Computed values

We ran HSE06 on r2SCAN geometries on a Zn atom (bonded to 5 O; 3.91 Å from the defect) at an O vacancy holding two H (charge 0; as two H on metals; the missing O was bonded to 3 In and 1 Ga; nearest metals Ga at 1.7 Å, In at 2.1 Å, In at 2.3 Å, In at 2.6 Å and Zn at 3.4 Å) in amorphous InGaZnO4 (remark: such values missed their lab check; a learned potential made the glass) and found that its zinc-67 quadrupolar coupling C_Q is 13.4 MHz. When a Zn atom (bonded to 5 O; 3.77 Å from the defect) at interstitial H (charge -1; as a hydroxyl; nearest metals Zn at 2.5 Å, Zn at 2.5 Å, Zn at 2.5 Å, Zn at 2.6 Å and Zn at 3.1 Å) in a-In–Ga–Zn–O with cation ratio In:Ga:Zn = 1:1:4 is calculated with LAK on r2SCAN geometries (remark: such values missed their lab check; a learned potential made the glass; metals trap two of the electrons, and in HSE06 such forms are almost never as stable as charge +1), the zinc-67 quadrupolar coupling C_Q is 17.7 MHz. We ran r²SCAN on a Zn atom (bonded to 4 O at 1.92 to 1.98 Å) in amorphous In-Zn oxide (In:Zn = 1:1) (defect-free, quenched sample 2) (remark: such values missed their lab check; a learned potential made the glass) and found that its zinc-67 quadrupolar coupling C_Q is 18.4 MHz and its electric-field-gradient (EFG) asymmetry η is 0.71. We ran HSE06 on r2SCAN geometries on a Zn atom (bonded to 4 O at 1.92 to 2.09 Å) in a-In–Ga–Zn–O with cation ratio In:Ga:Zn = 1:3:6 (defect-free quenched configuration #3) (remark: such values missed their lab check; a learned potential made the glass) and found that its zinc-67 quadrupolar coupling C_Q is -25.2 MHz. When a Zn atom (bonded to 4 O; 2.59 Å from the defect) at interstitial H (charge +1; as a hydroxyl; nearest metals Zn at 2.3 Å, In at 2.5 Å, Zn at 2.6 Å, In at 2.7 Å and Zn at 3.2 Å) in a-In–Ga–Zn–O with cation ratio In:Ga:Zn = 1:1:2 is calculated with LAK on r2SCAN geometries (remark: such values missed their lab check; a learned potential made the glass; the sign means little, as η is near 1), the zinc-67 quadrupolar coupling C_Q is 20.7 MHz. We ran LAK on r2SCAN geometries on a Zn atom (bonded to 4 O; 2.49 Å from the defect) at interstitial H (charge -1; as a hydroxyl; nearest metals Zn at 2.3 Å, Zn at 2.3 Å, Zn at 2.4 Å, Zn at 2.5 Å and Zn at 2.7 Å) in amorphous In-Zn oxide (In:Zn = 1:3) (remark: such values missed their lab check; a learned potential made the glass; it may ionize in a larger cell; metals trap two of the electrons, and in HSE06 such forms are almost never as stable as charge +1; includes a lasting rearrangement of the glass) and found that its zinc-67 quadrupolar coupling C_Q is 13.5 MHz. We ran r²SCAN on a Zn atom (bonded to 4 O; to 5 O without the defect; 3.80 Å from the defect) at interstitial H (charge -1; as H on metal; nearest metals Zn at 1.7 Å, Ga at 1.8 Å, In at 2.6 Å, Ga at 3.2 Å and Zn at 3.2 Å) in a-In–Ga–Zn–O with cation ratio In:Ga:Zn = 3:1:2 (remark: such values missed their lab check; a learned potential made the glass; usually not the lowest form at this charge) and found that its zinc-67 quadrupolar coupling C_Q is -19.1 MHz and its electric-field-gradient (EFG) asymmetry η is 0.40.